Simulation summary

Within PET-OMAD-S (machine-learned potential), a neutral Ta-on-Ru antisite (8-fold site) in Ti₃TaRu₄ (No. 123) (32-atom cell, chemical potentials of the pure elements) is found to have a formation energy of 2.0 eV.
Within GGA-PBEsol, NaLiTe (No. 129) (remark: without LO-TO splitting) is found to have a highest optical phonon frequency at Γ of 362 cm⁻¹.
a HfTiMoCo(110) slab (No. 216) (8.8 Å thick film) was studied in DFT-LDA, where its electron work function equals 4.1 eV.
A neutral Zr-site vacancy (site 2 of 2) in Zr₂Ti₂NbN₅ (No. 160) (40-atom cell, chemical potentials of the pure elements) was studied in GGA-PBEsol (remark: doubtful: the cells may differ in a second way, such as a distortion that only some of them made, so their differences needn't come from the stated change), where its formation energy equals 3.2 eV.
Within optB86b-vdW, a substitutional As impurity at the Si site in GeSiC (No. 119) (1 in every 10 substituted) (remark: doubtful: it includes the strain energy of another functional's geometry) is found to have a substitution energy of 1.0 eV.
a Cd₆SSe₅(10-10) slab (No. 157) (19.2 Å thick film) was studied in HSE, where its surface energy per unit area equals 0.3 J/m2.
A substitutional vanadium impurity at the Ti site (next to 8 Ir) in Ti₅MnIr₆ (No. 71) (1 in every 10 substituted) was studied in GGA-PBEsol, where its DOS within ~0.4 eV of EF equals 0.650 states/eV per atom, its near-EF spin polarization equals -0.81 %, its net spin magnetisation per cell equals 2.715 μB and its maximum local spin moment equals 2.046 μB.
Within GGA-PBEsol, a substitutional Te impurity at the P site in tantalum phosphide (No. 109) (1 in every 18 substituted) is found to have a substitution energy of 2.7 eV.
The (110) surface of ScPt2In (Fm-3m) (6.9 Å film) was studied in r²SCAN (remark: doubtful), where its DOS within ~0.2 eV of EF equals 0.517 states/eV per atom.
The (110) surface of Sc3RuPd2 (P4/mmm) (9.1 Å film) was studied in GGA-PBEsol, where its surface energy per unit area equals 1.6 J/m2.
Mn₅Co (No. 65) was studied in GGA-PBEsol (remark: doubtful), where its DOS within ~0.2 eV of EF equals 0.968 states/eV per atom, its shear modulus (VRH average) equals 135.9 GPa, its Young's modulus (Voigt–Reuss–Hill average) equals 334.6 GPa, its maximum local spin moment equals 1.766 μB, its Voigt-Reuss-Hill Poisson ratio ν_VRH equals 0.231 and its longitudinal wave speed cL in a polycrystal equals 6.675 km s⁻¹.
Within BLYP, CuMo₁₅N₁₆ (No. 156) is found to have a DOS within ~0.4 eV of EF of 0.429 states/eV per atom.
A substitutional B impurity at the Ge site in chalcopyrite cadmium germanium phosphide (No. 122) (1 in every 8 substituted) was studied in HSE, where its calculated widest gap in the density of states around EF equals 1.804 eV and its calculated occupied-unoccupied gap equals 0.000 eV. Experiment gives undoped CdGeP2 (chalcopyrite, I-42d) a band gap of 1.72 eV (298 K, direct).
Ag substituting for Rh in ScMnRh2 (P4/mmm) (1 in 16) was studied in GGA-PBEsol, where its DOS within ~0.4 eV of EF equals 0.493 states/eV per atom, its near-EF spin polarization equals 30.14 %, its net spin magnetisation per cell equals 34.99 μB and its maximum local spin moment equals 3.741 μB.
Within GGA-PBEsol, TiRh₂Au₆ (No. 71) is found to have a DOS within ~0.4 eV of EF of 0.552 states/eV per atom.
The (100) surface of TiNbGe2Si2 (C2) (8.5 Å film) was studied in r²SCAN, where its surface energy per unit area equals 1.7 J/m2.
Within r²SCAN, a magnesium tin nitride(110) slab (No. 122) (3.4 Å thick film) is found to have an ionisation energy of 5.5 eV.
Within GGA-PBEsol, a neutral He interstitial defect in La₃YSb₄ (No. 65) (32-atom supercell) is found to have a DOS within ~0.4 eV of EF of 0.188 states/eV per atom.
Within HSE, a neutral Mn-site vacancy (next to 7 Co and 1 Ni) in Mn₆Co₅Ni (No. 71) (24-atom cell, chemical potentials of the pure elements) (remark: doubtful: it includes the strain energy of another functional's geometry) is found to have a formation energy of -1.0 eV.
Within GGA-PBEsol, an ordered Sc₀.₄In₀.₄Ga₀.₂N(100) slab (No. 12) (18.4 Å thick film) is found to have an electron work function of 5.2 eV.
a ZrTiZnGa(100) slab (No. 119) (4.1 Å thick film) was studied in r²SCAN, where its DOS within ~0.2 eV of EF equals 1.817 states/eV per atom.
A substitutional Al impurity at the Ni site (next to 4 Ni, 4 Pd and 4 Pt) in FePtPd₃Ni₃ (No. 115) (1 in every 12 substituted) was studied in GGA-PBEsol, where its DOS within ~0.4 eV of EF equals 1.162 states/eV per atom, its near-EF spin polarization equals -43.38 %, its net spin magnetisation per cell equals 23.27 μB and its maximum local spin moment equals 3.138 μB.
Within PET-OMAD-S (machine-learned potential), a substitutional In impurity at the Sc site in ScTe₂ (No. 12) (1 in every 10 substituted) is found to have a substitution energy of 3.1 eV.
a Rb₂PdBr₄Cl₂(101) slab (No. 139) (11.8 Å thick film) was studied in r²SCAN, where its ionisation energy equals 6.4 eV.
The (11-20) surface of YScCS (P63mc) (5.3 Å film) was studied in HSE, where its ionisation energy equals 3.9 eV.
a MgBe₂S₃(010) slab (No. 9) (16.4 Å thick film) was studied in WC, where its ionisation energy equals 6.2 eV.
The (11-20) surface of SrAuBi (P63mc) (9.6 Å film) was studied in HSE, where its CBM depth below vacuum equals 3.3 eV.
Within r²SCAN, a substitutional Cd impurity at the Na site (site 1 of 2) in Na₂ZnO₂ (No. 14) (1 in every 16 substituted) is found to have a lattice parameter a of 7.729 Å, a b-axis length of 5.969 Å, a lattice constant c of 5.704 Å, an average bond length at the dopant site (4 nearest neighbors) of 2.329 Å and a change in average atomic volume of 1.252 %.
Within r²SCAN, a substitutional Ga impurity at the Sn site in Ca₃Au₄Sn (No. 166) (1 in every 4 substituted) is found to have a DOS within ~0.4 eV of EF of 0.374 states/eV per atom.
A neutral Hf vacancy (site 1 of 3) in Hf3VC2As2 (P3m1) (32-atom cell) was studied in HSE, where its DOS within ~0.4 eV of EF equals 0.362 states/eV per atom.
Within DFT-LDA, the (001) surface of Ti2ZnN (Cmcm) (8.3 Å film) is found to have an electron work function of 3.5 eV.
Within r²SCAN, a neutral La self-interstitial in LaY₄ (No. 166) (35-atom supercell) is found to have a maximum displacement of a host atom from its unrelaxed position of 0.537 Å.